Calculated properties

Q: What does BLYP give for delafossite CoO₂Pd?
A: The density of states within about 0.4 eV of the Fermi level is 0.269 states/eV per atom.

Q: What does HSE06 give for Al5As4Sb in C2/m?
A: The density of states within about 0.4 eV of the Fermi level is 0.246 states/eV per atom.

Q: What does PBEsol give for Pt substituting for Ge (site 2 of 3) in IrGe4 in P3121 (1 in 24)?
A: The density of states within about 0.4 eV of the Fermi level is 0.300 states/eV per atom.

Task: estimate the LDA result for the point defect Sb_P in CNP₂Ti₄ in P-3m1, #164 (on 1 of 8 sublattice sites).
Answer: density of states within about 0.4 eV of the Fermi level 0.458 states/eV per atom

Q: What does HSE12s give for Au3Ag6In2 in C2/m?
A: The density of states within about 0.4 eV of the Fermi level is 0.235 states/eV per atom.

Task: estimate the LDA result for Cu₃O₆V in Cmc2₁, #36.
Answer: density of states within about 0.4 eV of the Fermi level 0.522 states/eV per atom and largest spin moment on one atom 0.000 μB

Q: What does PBEsol give for the neutral point defect v_Y in BaCuNiO₅Y in P4mm, #99 (simulation box of 36 atoms)?
A: The density of states within about 0.4 eV of the Fermi level is 0.481 states/eV per atom.

Task: estimate the optB86b-vdW result for the neutral point defect Co_Ru (site 2 of 2) in Al₆CoRh₂Ru₃ in Immm, #71 (simulation box of 24 atoms).
Answer: density of states within about 0.4 eV of the Fermi level 0.391 states/eV per atom

Task: estimate the LDA result for the neutral point defect Geᵢ in C₂GeSi₄ in Cm, #8 (simulation box of 42 atoms).
Answer: density of states within about 0.4 eV of the Fermi level 0.165 states/eV per atom

Q: What does HSE06 give for K substituting for Ba (next to 3 Ba, 12 Mg and 1 Sr) in Ba3SrMg8 in P3m1 (1 in 9)?
A: The density of states within about 0.4 eV of the Fermi level is 0.667 states/eV per atom.

Task: estimate the rMS-RPBEl result for the point defect Re_Nb in D022 niobium trialuminide (on 1 of 9 sublattice sites).
Answer: density of states within about 0.4 eV of the Fermi level 0.228 states/eV per atom

Q: What does HSE03 give for the point defect Au_Tl in PdTlY in P31m, #157 (on 1 of 9 sublattice sites)?
A: The density of states within about 0.4 eV of the Fermi level is 0.544 states/eV per atom.